First-principles data

With r2SCAN+U, we obtain for TiCoCs4O6 (C2/m) a bulk modulus B of 31 GPa.
With HSE06 with spin-orbit coupling where it matters, over all directions, we obtain for GaBeAsTe (P3m1) (carriers: electrons) an electron band mass of 0.17 m0.
With DFT-r2SCAN, we obtain for Sn2SiS4 (Pnma) a cell volume per atom of 25.9 A^3/atom.
With r2SCAN+U, we obtain for TiCeO4 (I4_1/amd) a ΔHf of -3.47 eV/atom.
Calculations on NbMg2O2F3 (Pmn2_1) with DFT-r2SCAN yield a ΔHf of -3.35 eV/atom.
With DFT-r2SCAN, we obtain for Be2Si2C3 (I-4m2) a density of 2.99 g cm⁻³, a formation energy ΔEcp relative to the most competing phases of 173 meV atom⁻¹ and an energy of cohesion of 5.80 eV/atom.
With DFT-r2SCAN, we obtain for SnSb4As3 (R3m) a r.m.s. velocity on the Fermi surface of 6.64 10⁵ m/s.
Calculations on Be5CO5 (Cm) with DFT-r2SCAN yield a ΔHf of -2.47 eV/atom.
With r2SCAN+U, we obtain for Ni3Pb2O8 (C2/m) a computed smallest valence-to-conduction band separation at the same k-point of 0.83 eV.
Calculations on ordered CdTe0.75S0.25 (R3m) (carriers: both) with HSE06 with spin-orbit coupling where it matters, at 300 K yield a conduction-band DOS effective mass from HSE06 of 0.13 m0 and a hole density-of-states effective mass (HSE06) of 0.47 m0.
With DFT-r2SCAN, we obtain for Cd2Zn3InGa4As5S5 (Pm) a net magnetic moment μ of 0.00 μB per atom.
With phonons alone in r2SCAN, at 300 K, we obtain for Zr6C2ON2 (C2/m) (spin-orbit: if heavy) a phonon-limited electrical resistivity at 300 K of 36.90 μΩ cm and an electron MFP at 300 K (r²SCAN, incl. SOC correction if any) of 6.5 nm.
With r2SCAN+rVV10, we obtain for the (100) face of SOF2 (P2_1/c) a surface energy σ of 0.12 J m⁻².
Calculations on SnZn2As2Se (I-4m2) (temperature: 300) with DFT-HSE06 yield a maximum directional lattice thermal conductivity κ_lat at T = 300 K (BTE with HSE06 force constants) of 15.87 W m⁻¹ K⁻¹, an average lattice thermal conductivity without isotope scattering at 300 K from the Boltzmann transport equation using HSE06 of 14.44 W m⁻¹ K⁻¹, a four-phonon scattering rate normalized to the total rate for heat-carrying phonons at 300 K (BTE at the HSE06 level) of 11.2 %, a phonon mean free path at which the normalized cumulative κL reaches 0.5 (BTE with HSE06, T = 300 K) of 177.0 nm, a lattice contribution to the a-axis thermal conductivity at 300 K (HSE06 + BTE) of 15.87 W m⁻¹ K⁻¹ and a BTE-calculated LTC along the b axis at 300 K using HSE06 of 15.87 W m⁻¹ K⁻¹.
With DFT-HSE06, we obtain for Tl2BaTe2 (R-3m) a HSE06 conduction-band complexity factor of 8.6, a me* (HSE06, lightest direction) of 0.32 m0, a HSE06 conduction-band effective mass in the heavy-mass direction of 1.01 m0, a minimum vertical separation between the two lowest conduction bands near the CBM (HSE06) of 0.66 eV, an assured electron complexity factor (HSE06) of 1.7 and an assured m*_DOS,e (HSE06) of 0.64 m0.
With perturbation theory (r2SCAN), we obtain for ordered AgIn0.5Ga0.5Te2 (I-4) (temperature: 600, bands: hse06, carriers: holes, doping: 19) a clamped-ion permittivity ε∞ used for AMSET transport calculations of 9.9.
Calculations on V4P7 (P-4m2) with DFT-r2SCAN (remark: the magnetic order is undecided) yield a net magnetic moment μ of 0.00 μB per atom.
Calculations on Re5WTi2 (R-3m) with r2SCAN, with independent particles yield a thin-film extinction coefficient (k) at λ = 365 nm of 3.32 and a film refractive index at 365 nm of 3.77.
With DFT-r2SCAN, we obtain for PtRb6Ge2O2S6 (P-1) a ΔHf of -1.28 eV/atom.
Calculations on 2H delafossite AlAuO2 with DFT-r2SCAN yield a density of 9.55 g cm⁻³, a formation energy ΔEcp relative to the most competing phases of 15 meV atom⁻¹ and an energy of cohesion of 5.26 eV/atom.
Calculations on TiZr5Hf6Ba12O36 (C2/m) with DFT-r2SCAN yield a bulk modulus B of 168 GPa.
With DFT-PBEsol, we obtain for Y6Li2N7 (R-3m) a shear modulus of 93 GPa and a tensile modulus of 231 GPa.
With ensemble Monte Carlo (on r2SCAN's valleys corrected by HSE06), we obtain for GaAgS2 (Pmc2_1) (bands: hse06, direction: fastest, kelvin: 300, field: 100, length: 50) an electron peak velocity v_peak of 1.84 10⁷ cm/s, an electric field to reach 90% of the maximum electron drift velocity of 40 kV/cm, an electron peak-velocity field of 53 kV/cm, a relative decrease in electron velocity between the peak-velocity field and twice that field of 24 %, a v_drift (electrons, F = 100 kV/cm) of 1.44 10⁷ cm/s and an average electron energy at 100 kV/cm of 0.723 eV.
With DFT-HSE06, we obtain for Hg3Tl2S4 (C2/c) a computed smallest valence-to-conduction band separation at the same k-point of 2.38 eV.
Calculations on the (11-23) face of GaLa3O6 (R-3) with DFT-PBEsol yield a surface energy σ of 0.80 J m⁻².
With r2SCAN+rVV10, we obtain for the (123) face of Zn2SiSe4 (I-4) a surface energy σ of 0.73 J m⁻².
Calculations on WV4TiSi2 (P-4m2) with DFT-r2SCAN yield a cell volume per atom of 13.6 A^3/atom.
Calculations on Ga4OSe4 (P-3m1) (gap: HSE06, wavelength: 230, period: 100, width: 30, height: 150) with r2SCAN with the gap of HSE06, with independent particles yield a film refractive index at 230 nm of 2.99 and a thin-film extinction coefficient (k) at λ = 230 nm of 1.32.
With r2SCAN+rVV10, we obtain for MoWTiO8 (P2_1) a density of 6.00 g cm⁻³ and a formation energy ΔEcp relative to the most competing phases of 21 meV atom⁻¹.
With r2SCAN's bands fitted to HSE06's (with spin-orbit coupling), we obtain for BiSiTe3 (R-3) (temperature: 600, bands: hse06, carriers: holes, doping: 19) a band-gap energy of the bands employed, from HSE06 with spin-orbit coupling (SOC) of 0.39 eV.
Calculations on ordered Cd0.5Zn0.5P2 (C2) with HSEsol yield a computed Eg of 1.98 eV.
Calculations on P2S3 (P2/c) (temperature: 300) with HSE06+D3 yield a maximum directional lattice thermal conductivity κ_lat at T = 300 K (BTE with HSE06 force constants) of 8.06 W m⁻¹ K⁻¹, an average lattice thermal conductivity without isotope scattering at 300 K from the Boltzmann transport equation using HSE06 of 4.31 W m⁻¹ K⁻¹, a four-phonon scattering rate normalized to the total rate for heat-carrying phonons at 300 K (BTE at the HSE06 level) of 7.0 %, a phonon mean free path at which the normalized cumulative κL reaches 0.5 (BTE with HSE06, T = 300 K) of 16.1 nm, a lattice contribution to the a-axis thermal conductivity at 300 K (HSE06 + BTE) of 8.06 W m⁻¹ K⁻¹ and a BTE-calculated LTC along the b axis at 300 K using HSE06 of 3.93 W m⁻¹ K⁻¹.